{"formula": "GaZn5", "sg": "P-6m2", "case": "[1-100] axis strained uniaxially by -4.5%", "xc": "DFT-PBEsol", "uniaxial stress, positive in tension [GPa]": -4.985}
{"formula": "HfO6Sr2Ti", "sg": "Pmm2", "case": "+2.25% axial strain along [100] at fixed cross-section", "xc": "DFT-PBEsol", "uniaxial stress, positive in tension [GPa]": 6.789}
{"formula": "GaIn5Sb6", "sg": "Pm", "case": "[010] axis strained uniaxially by +2.4%", "xc": "DFT-PBEsol", "uniaxial stress, positive in tension [GPa]": 1.300}
{"formula": "BFe", "sg": "Pnma", "case": "[100] axis strained uniaxially by -4.5%", "xc": "DFT-PBEsol", "remark": "doubtful", "uniaxial stress, positive in tension [GPa]": -5.031}
{"formula": "Sn3Ge", "sg": "C2/m", "case": "-0.75% uniaxial strain along [100]", "xc": "GFN1-xTB (tight binding)", "remark": "doubtful: it relaxed to a cell whose proportions differ from the given one's by over 8%", "uniaxial stress, positive in tension [GPa]": -1.663}
{"formula": "Cu7In3", "sg": "C2", "case": "-1% uniaxial strain along [010]", "xc": "DFT-PBE", "remark": "doubtful", "uniaxial stress, positive in tension [GPa]": -0.838}
{"formula": "FeMnNi9Pt", "sg": "Amm2", "case": "[100] axis strained uniaxially by +1.5%", "xc": "DFT-PBEsol", "remark": "doubtful", "uniaxial stress, positive in tension [GPa]": 2.432}
{"formula": "β-N4Si3", "case": "[11-20] axis strained uniaxially by +4.5%", "xc": "DFT-PBE", "uniaxial stress, positive in tension [GPa]": 14.39}
{"formula": "GeSi2N4", "sg": "Pm", "case": "+3% uniaxial strain along [010]", "xc": "DFT-PBEsol", "uniaxial stress, positive in tension [GPa]": 12.44}
{"formula": "Sn4GeSi7", "sg": "Cm", "case": "+2% uniaxial strain along [010]", "xc": "GFN1-xTB (tight binding)", "uniaxial stress, positive in tension [GPa]": 1.201}
{"formula": "Cu3N", "sg": "Pm-3m", "case": "-3.6% uniaxial strain along [001]", "xc": "PBEsol+U", "remark": "doubtful", "uniaxial stress, positive in tension [GPa]": -9.821}
{"formula": "Si5GeN8", "sg": "Pm", "case": "+3% uniaxial strain along [100], other dimensions held", "xc": "DFT-PBEsol", "uniaxial stress, positive in tension [GPa]": 10.77}